Task: estimate the PBE0-D3(BJ)/SMD//B3LYP-D4 result for Si-Si bond cleavage in SiF3-SiH2SiH3 (a cluster model of silicon) by F⁻ in aqueous solution (associative pathway, 3 additional explicit waters, etchant concentration 1 mol/L) (remark: this method missed its lab check; no saddle was found, so a constrained structure stands in for it).
Answer: ΔG_TS1 relative to the sum of the isolated reactants (Si–F bond making, T = 25 °C) 29.4 kJ/mol

Q: What does LC-ωPBE-D3(BJ)/SMD//B3LYP-D4 give for the aqueous oxidation of the Si-H bond of Si(OSiH3)3-H (a cluster model of silicon's native oxide) by H2SO5 (3 further explicit waters, etchant at 1 mol/L, its parts already together, multistep oxidation) (remark: this method missed its lab check; a structure keeps a stray imaginary mode)?
A: The relative Gibbs free energy of TS1 (Si-O bond forming and 2 H transfers, 25 °C, separated reactants set to zero) is 86.3 kJ/mol.

Task: estimate the r2SCAN-D4/SMD//B3LYP-D4 result for neutral-water cleavage of the Si-Si bond in SiH3-SiH3, a cluster model for silicon, in the aqueous phase (4 additional explicit water molecules, pure water, associative mechanism) (remark: this method missed its lab check; in ωB97M-V/SMD it lies below a neighboring minimum, so is no barrier from that side).
Answer: relative Gibbs free energy of TS1 (Si-O bond forming and 2 H transfers, 25 °C, separated reactants set to zero) 98.0 kJ/mol

Q: What does r2SCAN-D4/SMD//B3LYP-D4 give for the aqueous-phase reaction of NH2O⁻ with Si(SiH3)2F-SiH3 (Si cluster model) that breaks the Si-Si bond (associative pathway, 3 additional explicit waters, etchant concentration 1 mol/L) (remark: this method missed its lab check; no saddle was found, so a constrained structure stands in for it)?
A: The ΔG_TS1 relative to the sum of the isolated reactants (Si–O bond making, T = 25 °C) is 29.1 kJ/mol.

Q: What does ωB97M-V/C-PCM//B3LYP-D4 give for the aqueous oxidation of the Si-H bond of Si(SiH3)F2-H (a cluster model of silicon) by peracetic acid with HF (3 further explicit waters, etchant at 1 mol/L, its parts already together, multistep oxidation) (remark: this method missed its lab check; in ωB97M-V/SMD it lies below a neighboring minimum, so is no barrier from that side)?
A: The relative Gibbs free energy of TS1 (Si-O bond forming and 3 H transfers, 25 °C, separated reactants set to zero) is 43.0 kJ/mol.

Task: estimate the ωB97M-V/SMD//B3LYP-D4 result for the wet-etch step in which H3PO4 in water breaks the Si-N bond of the SiCN cluster model SiF3-NHSi(CH3)3 (associative pathway, 3 additional explicit waters, etchant concentration 1 mol/L) (remark: this method missed its lab check; in ωB97M-V/SMD it lies below a neighboring minimum, so is no barrier from that side).
Answer: ΔG_TS1 relative to the sum of the isolated reactants (Si–O bond making, T = 25 °C) 29.5 kJ/mol and Gibbs free energy of the fourth transition state (H transfer) relative to the separated reactants at 25 °C -33.3 kJ/mol

Task: estimate the ωB97M-V/C-PCM//B3LYP-D4 result for aqueous-phase scission of the silicon–oxygen bond in SiF3-OSiH3 (a molecular model for SiO2) by the HF2⁻ ion (no added explicit water, 1 mol L⁻¹ etchant, associative reaction path) (remark: this method missed its lab check; no saddle was found, so a constrained structure stands in for it; with so few waters the separated reactants lie too high, so the etchant seems too reactive).
Answer: ΔG_TS1 relative to the sum of the isolated reactants (Si–F bond making, T = 25 °C) 19.5 kJ/mol

Task: estimate the PBE0-D3(BJ)/SMD//B3LYP-D4 result for the aqueous oxidation of the Si-Sb bond of Si(OH)3-SbH2 (a cluster model of antimony-doped silicon) by H2O2 (stepwise oxidation mechanism, 3 additional explicit waters, etchant concentration 1 mol/L) (remark: this method missed its lab check; in ωB97M-V/SMD it lies below a neighboring minimum, so is no barrier from that side).
Answer: first transition-state free energy with respect to infinitely separated reactants (silicon–oxygen bond formation and hydrogen transfer, 25 °C) 65.6 kJ/mol

Q: What does ωB97M-V/SMD//B3LYP-D4 give for the aqueous cleavage of the Ge-Ge bond of GeH3-GeH3 (a cluster model of germanium) by F⁻ with NH4⁺ (with 3 extra waters treated explicitly, 1 mol L⁻¹ preassembled etchant, direct pathway involving no adduct) (remark: this method missed its lab check; no saddle was found, so a constrained structure stands in for it)?
A: The ΔG‡ of the first step (concerted Ge–F formation and Ge–Ge cleavage) measured from the separated reactants at 25 °C is 136.8 kJ/mol and the ΔG(separated reactants → transition state 2) for forming the Ge–O bond at 25 °C is 135.9 kJ/mol.

Q: What does PBE0-D3(BJ)/SMD//B3LYP-D4 give for the aqueous oxidation of the Si-H bond of Si(SiH3)F2-H (a cluster model of silicon) by H2O2 with HCl (3 more explicit waters, c(etchant) = 1 mol/L, etchant preassembled, oxidation in multiple steps) (remark: this method missed its lab check; in ωB97M-V/SMD it lies below a neighboring minimum, so is no barrier from that side)?
A: The first transition-state free energy with respect to infinitely separated reactants (silicon–oxygen bond formation and hydrogen transfer, 25 °C) is 45.7 kJ/mol.

Task: estimate the r2SCAN-D4/SMD//B3LYP-D4 result for the aqueous cleavage of the Si-O bond of Si(CH3)(OH)2-OSiH3 (a cluster model of a low-k organosilicate) by water (helped by acetic acid) (associative pathway, 3 additional explicit waters, etchant concentration 1 mol/L) (remark: this method missed its lab check; in ωB97M-V/SMD it lies below a neighboring minimum, so is no barrier from that side).
Answer: ΔG_TS1 relative to the sum of the isolated reactants (Si–O bond making, T = 25 °C) 67.4 kJ/mol

Task: estimate the PBE0-D3(BJ)/SMD//B3LYP-D4 result for the reaction Si(OH)F2-OH + HF + H3O⁺ (Si–O cleavage, aq) (with 3 extra water molecules treated explicitly, 1 mol L⁻¹ preassembled etchant, via an associative pathway) (remark: this method missed its lab check).
Answer: first transition-state free energy with respect to infinitely separated reactants (silicon–fluorine bond formation and hydrogen transfer, 25 °C) 48.0 kJ/mol, free-energy difference at 25 °C (first intermediate, an adduct, minus separated reactants) 23.4 kJ/mol and relative Gibbs energy of the adduct INT2 (25 °C, separated reactants as zero) 10.8 kJ/mol